formula, symmetry, system, functional, remark, result, observed
fergusonite YNbO₄, -, -, r2SCANh, -, computed largest energy gap near the Fermi level 4.954 eV; computed electronic gap between occupied and empty levels 4.954 eV, optical gap 4.3 eV (luminescence excitation spectrum)
Sn₅Ge₄Si₃, P3m1, "Pb dopant on a Si site (PbSi) (next to 3 Ge and 1 Sn), 1 in 9", B1WC, doubtful, computed largest energy gap near the Fermi level 0.211 eV; computed electronic gap between occupied and empty levels 0.211 eV, -
CdGaNO, Pca2₁, "Hg dopant on a Ga site (HgGa), 1 in 8", r2SCAN+rVV10, -, computed largest energy gap near the Fermi level 0.300 eV; computed electronic gap between occupied and empty levels 0.300 eV, -
GaAl₅As₆, C222, "Cd dopant on an Al site (CdAl) (site 1 of 3), 1 in 10", PBEsol, -, computed largest energy gap near the Fermi level 1.123 eV; computed electronic gap between occupied and empty levels 0.000 eV, -
CaHe₂ZrF₆, Fm3̄m, "neutral vacant He site (VHe), 40-atom cell", HSE06, -, computed largest energy gap near the Fermi level 9.248 eV; computed electronic gap between occupied and empty levels 9.248 eV, -
SbPbF₇, P1̄, "In dopant on a Pb site (InPb), 1 in 4", DD-r2SCANH, doubtful, computed largest energy gap near the Fermi level 4.089 eV, -
CoTeBr, Cm, "neutral Br vacancy, 36-atom cell", r2SCAN+rVV10, -, computed largest energy gap near the Fermi level 0.271 eV; computed electronic gap between occupied and empty levels 0.271 eV, -
monoclinic BaCO3, P21/m, -, vdW-DF2, -, computed largest energy gap near the Fermi level 4.488 eV; computed electronic gap between occupied and empty levels 4.488 eV, -
CsYMnBr₆, P312, "Ba dopant on a Cs site (BaCs), 1 in 6", r2SCAN, -, computed largest energy gap near the Fermi level 3.305 eV; computed electronic gap between occupied and empty levels 0.000 eV, -
Ga₂TeS, -, 2D sheet, WC, -, computed largest energy gap near the Fermi level 1.238 eV; computed electronic gap between occupied and empty levels 1.238 eV, -
BaTiO₃, C222₁, "Ca dopant on a Ti site (CaTi) (site 1 of 2), 1 in 6", r2SCAN+rVV10, doubtful, computed largest energy gap near the Fermi level 1.921 eV; computed electronic gap between occupied and empty levels 0.680 eV, undoped BaTiO3 (P4mm): band gap 3.4 eV (bulk)
Ga₆AlP₇, Imm2, "Se dopant on a P site (SeP) (site 4 of 4), 1 in 14", r2SCAN+D4+SOC, -, computed largest energy gap near the Fermi level 1.608 eV; computed electronic gap between occupied and empty levels 0.000 eV, -
LiH3N3C3O3Cl, R3m, "neutral O vacancy, 28-atom cell", HSE06, -, computed largest energy gap near the Fermi level 4.916 eV; computed electronic gap between occupied and empty levels 4.916 eV, -
zinc-blende ZnS, -, -, DD-RSH-CAM, -, computed largest energy gap near the Fermi level 4.058 eV; computed electronic gap between occupied and empty levels 4.058 eV, "band gap 3.8 eV (sphalerite, p-type)"
Sc2InAlN4, P4mm, "Ti substituting for Sc (site 2 of 2), 1 in 8", HSE06, -, computed largest energy gap near the Fermi level 0.666 eV; computed electronic gap between occupied and empty levels 0.000 eV, -
Hf₂TiGeO₈, P2, -, HSE06, -, computed largest energy gap near the Fermi level 4.837 eV; computed electronic gap between occupied and empty levels 4.837 eV, -